Simulation summary

Formula	Symmetry	System	Method	Remark	Result
SrScNi₂Ga₂	P3̄m1	cell parameters taken from SrScPt₂Ga₂	DFT (r2SCAN)	-	average distance from each atom to its closest neighbor 2.608 Å; Ni-site bond length averaged over the 7 nearest neighbours 2.609 Å
Tl2S	P-3m1	on the lattice of Tl2Se	DFT (r2SCAN)	-	average distance from each atom to its closest neighbor 3.001 Å; S-site bond length averaged over the 6 nearest neighbours 3.001 Å
NbCr₃C₄	Pm3̄m	-3% (001) biaxial strain, out-of-plane dimension fixed	DFT-PBEsol	-	average distance from each atom to its closest neighbor 2.029 Å; shortest Cr–neighbor distance in the first coordination shell 2.029 Å; maximum distance from Cr to its first-shell neighbors 2.091 Å
VMoNi₈	P4/m	+1.6% uniaxial deformation along [100], cell otherwise fixed	DFT (r2SCAN)	-	average distance from each atom to its closest neighbor 2.483 Å; shortest Ni–neighbor distance in the first coordination shell 2.474 Å; maximum distance from Ni to its first-shell neighbors 2.580 Å
IrMn₃Ag₂	Pm	-3% (001) biaxial strain, out-of-plane dimension fixed	DFT-PBEsol	-	average distance from each atom to its closest neighbor 2.582 Å; shortest Ir–neighbor distance in the first coordination shell 2.554 Å; maximum distance from Ir to its first-shell neighbors 2.874 Å
CsRb₂AsO₄	I4̄2m	cell parameters taken from CsK₂AsO₄	hybrid DFT (HSE06)	-	average distance from each atom to its closest neighbor 2.129 Å; Rb-site bond length averaged over the 4 nearest neighbours 2.646 Å
ilmenite-type ZnSnO₃	R3̄	+1% uniaxial deformation along [0001], cell otherwise fixed	DFT (r2SCAN)	-	average distance from each atom to its closest neighbor 2.041 Å; shortest Zn–neighbor distance in the first coordination shell 2.039 Å; maximum distance from Zn to its first-shell neighbors 2.306 Å
La₂TiGeO₇	Cmc2₁	shear strain of +4.5% between the [001] and [100] directions	DFT (r2SCAN)	-	average distance from each atom to its closest neighbor 1.969 Å; shortest Ge–neighbor distance in the first coordination shell 1.799 Å; maximum distance from Ge to its first-shell neighbors 2.075 Å
CaSnCl6	R-3	on the lattice of CaTiCl6	hybrid DFT (HSE06)	-	average distance from each atom to its closest neighbor 2.478 Å; Sn-site bond length averaged over the 6 nearest neighbours 2.437 Å
PbMg₂Se₂Te	P3m1	-	DFT (r2SCAN)	doubtful	average distance from each atom to its closest neighbor 2.853 Å; cell parameter along the c axis 10.34 Å
CaCu₂O₃	Pmmn	+3% uniaxial deformation along [100], cell otherwise fixed	DFT (r2SCAN)	-	average distance from each atom to its closest neighbor 1.927 Å; shortest Cu–neighbor distance in the first coordination shell 1.851 Å; maximum distance from Cu to its first-shell neighbors 2.101 Å
Sn5S2Se2Te	R3m	on the lattice of Pb5S2Se2Te	DFT (r2SCAN)	-	average distance from each atom to its closest neighbor 2.902 Å; Sn-site bond length averaged over the 6 nearest neighbours 3.097 Å